{"compound": "Au1 Cu1 Ga2 Te4", "space_group": "#82", "method": "r²SCAN+rVV10 and r²SCAN", "largest squared electromechanical coupling factor for thickness-shear vibration [%]": 0.2, "largest effective transverse piezoelectric coefficient of a clamped film [C/m²]": 0.11, "maximum piezoelectric energy-harvesting figure of merit (FOM) [GPa]": 0.09}
{"compound": "Mo1 O6 Sc1 Sn1", "space_group": "#102", "method": "PBEsol+U", "largest squared electromechanical coupling factor for thickness-shear vibration [%]": 0.2, "largest effective transverse piezoelectric coefficient of a clamped film [C/m²]": 0.41, "maximum piezoelectric energy-harvesting figure of merit (FOM) [GPa]": 0.6}
{"compound": "Ag1 In1 Mg2 Se4", "space_group": "#8", "method": "r²SCAN+rVV10 and r²SCAN", "largest squared electromechanical coupling factor for thickness-shear vibration [%]": 6.0, "largest effective transverse piezoelectric coefficient of a clamped film [C/m²]": 0.38, "maximum piezoelectric energy-harvesting figure of merit (FOM) [GPa]": 1.8}
{"compound": "SrLaFeSnO6", "space_group": "Pc", "method": "r²SCAN+U and HSE06", "largest squared electromechanical coupling factor for thickness-shear vibration [%]": 0.3, "largest effective transverse piezoelectric coefficient of a clamped film [C/m²]": 0.32, "maximum piezoelectric energy-harvesting figure of merit (FOM) [GPa]": 0.52}
{"compound": "F1 La1 Se1", "space_group": "#187", "method": "r2SCAN meta-GGA", "largest squared electromechanical coupling factor for thickness-shear vibration [%]": 11.3, "largest effective transverse piezoelectric coefficient of a clamped film [C/m²]": 1.26, "maximum piezoelectric energy-harvesting figure of merit (FOM) [GPa]": 11.5}
{"compound": "Bi4 Hf2 Ni4 Zr1", "space_group": "#121", "method": "r2SCAN meta-GGA", "largest squared electromechanical coupling factor for thickness-shear vibration [%]": 0.1, "largest effective transverse piezoelectric coefficient of a clamped film [C/m²]": 0.14, "maximum piezoelectric energy-harvesting figure of merit (FOM) [GPa]": 0.1}
{"compound": "MgHgSn2P4", "space_group": "I-4", "method": "r²SCAN+rVV10 and r²SCAN", "largest squared electromechanical coupling factor for thickness-shear vibration [%]": 0.4, "largest effective transverse piezoelectric coefficient of a clamped film [C/m²]": 0.15, "maximum piezoelectric energy-harvesting figure of merit (FOM) [GPa]": 0.2}
{"compound": "O7 Ti2 Zn3", "space_group": "#36", "method": "r2SCAN meta-GGA", "largest squared electromechanical coupling factor for thickness-shear vibration [%]": 27.4, "largest effective transverse piezoelectric coefficient of a clamped film [C/m²]": 3.40, "maximum piezoelectric energy-harvesting figure of merit (FOM) [GPa]": 13.8}